DFT results

compound & symmetry & experiment & method & result \\
\hline
Au2In2SeS3 & Cm & - & HSE06 & density 5.983 g/cm³; mean distance to the closest neighbouring atom 2.376 angstrom; cell length a 8.079 angstrom; b-axis lattice constant 8.113 angstrom; unit cell dimension c 7.828 angstrom; conventional unit cell angle β 120.2 degrees \\
Au6TeSe6 & R-3m, no. 166 & - & r2SCAN & density 9.591 g/cm³; mean distance to the closest neighbouring atom 2.486 angstrom; cell length a 11.34 angstrom; unit cell dimension c 8.320 angstrom; mean bond length between the Au site and its 6 nearest neighbours 3.056 angstrom \\
La2Ba2O2S3 & C2/m, no. 12 & - & r2SCAN & density 4.804 g/cm³; mean distance to the closest neighbouring atom 2.518 angstrom; cell length a 13.85 angstrom; b-axis lattice constant 4.227 angstrom; unit cell dimension c 9.796 angstrom; conventional unit cell angle β 124.9 degrees \\
AuYBaTe3 & Cmcm, no. 63 & - & HSE06 & density 6.965 g/cm³; mean distance to the closest neighbouring atom 2.948 angstrom; cell length a 4.471 angstrom; b-axis lattice constant 15.06 angstrom; unit cell dimension c 11.42 angstrom; mean bond length between the Y site and its 6 nearest neighbours 3.107 angstrom \\
Pb2Sr2Ge2Sb3As & Cm, no. 8 & - & r2SCAN & density 6.339 g/cm³; mean distance to the closest neighbouring atom 2.930 angstrom; cell length a 18.70 angstrom; b-axis lattice constant 4.381 angstrom; unit cell dimension c 7.583 angstrom; conventional unit cell angle β 97.78 degrees \\
GaIrTiZn & F-43m, no. 216 & - & PBEsol & density 11.01 g/cm³; mean distance to the closest neighbouring atom 2.639 angstrom; cell length a 6.094 angstrom; mean bond length between the Zn site and its 8 nearest neighbours 2.639 angstrom \\
ZnAg2Ba & R-3m, no. 166 & - & r2SCAN & density 6.588 g/cm³; mean distance to the closest neighbouring atom 2.877 angstrom; cell length a 4.642 angstrom; unit cell dimension c 16.96 angstrom; mean bond length between the Ba site and its 14 nearest neighbours 3.665 angstrom \\
CGe2Pb2Si3 & C2 & - & r2SCAN & density 6.215 g/cm³; mean distance to the closest neighbouring atom 2.210 angstrom; cell length a 12.22 angstrom; b-axis lattice constant 5.651 angstrom; unit cell dimension c 5.652 angstrom; conventional unit cell angle β 116.1 degrees \\
CsNa2SbSe2S2 & Fmm2 & - & r2SCAN & density 3.442 g/cm³; mean distance to the closest neighbouring atom 2.654 angstrom; cell length a 10.32 angstrom; b-axis lattice constant 10.90 angstrom; unit cell dimension c 8.971 angstrom; average distance between each Se atom and its closest neighbour 2.486 angstrom \\
Ag2BaSeTe & P3m1, no. 156 & - & HSE06 & density 6.367 g/cm³; mean distance to the closest neighbouring atom 2.919 angstrom; cell length a 4.680 angstrom; unit cell dimension c 7.693 angstrom; mean bond length between the Ba site and its 12 nearest neighbours 3.649 angstrom \\
BiSb3SeTe5 & Cm, no. 8 & - & r2SCAN+D3(BJ) & density 6.603 g/cm³; mean distance to the closest neighbouring atom 2.996 angstrom; cell length a 20.77 angstrom; b-axis lattice constant 4.265 angstrom; unit cell dimension c 7.384 angstrom; conventional unit cell angle β 96.73 degrees \\
NbP4 & C2/c, no. 15 & - & PBEsol & density 4.236 g/cm³; mean distance to the closest neighbouring atom 2.264 angstrom; cell length a 5.358 angstrom; b-axis lattice constant 11.45 angstrom; unit cell dimension c 5.910 angstrom; conventional unit cell angle β 110.3 degrees \\
Na4KRbH6 & C2/m, no. 12 & - & r2SCAN & density 1.729 g/cm³; mean distance to the closest neighbouring atom 2.395 angstrom; cell length a 6.059 angstrom; b-axis lattice constant 11.94 angstrom; unit cell dimension c 6.059 angstrom; conventional unit cell angle β 102.7 degrees \\
WSTe & P3m1, no. 156 & - & r2SCAN+rVV10 & density 8.842 g/cm³; mean distance to the closest neighbouring atom 2.522 angstrom; cell length a 3.330 angstrom; unit cell dimension c 13.44 angstrom; mean bond length between the W site and its 3 nearest neighbours 2.405 angstrom \\
GaKGeSe3S & P1, no. 1 & - & r2SCAN & density 3.697 g/cm³; mean distance to the closest neighbouring atom 2.426 angstrom; cell length a 6.405 angstrom; b-axis lattice constant 6.473 angstrom; unit cell dimension c 6.521 angstrom; mean bond length at the S site for 2-fold coordination 2.267 angstrom \\
HgO & R3m, no. 160 & HgO (Pnma): density 11.14 g/cm³ (298 K) & r2SCAN & density 10.23 g/cm³; mean distance to the closest neighbouring atom 2.232 angstrom; cell length a 3.808 angstrom; mean bond length between the Hg site and its 4 nearest neighbours 2.278 angstrom \\